* atomic I adsorbed on Ru(0001) precovered with 2.9 tmm per nm², 1.02 nm² cell, tmm: trimethylenemethane: r²SCAN+rVV10//rev-vdW-DF2 (remark: the same calculation in rev-vdW-DF2 missed its lab check on clean surfaces) Ead (negative = bound) -3.43 eV, shift in adsorption energy vs. the clean surface (positive if weaker) 0.47 eV
* (EtCp)2Ru/Rh(111), bare surface, coverage 1.01 per nm², intact: r²SCAN+rVV10 (remark: this method missed its lab check; partly dissociated, with a bond stretched by over 18%) energy of adsorption, negative when adsorption is favorable -2.82 eV